We ran HSE06 on TlPuC2O6 [C2/c] and found that its theoretical minimum direct energy gap is 3.61 eV.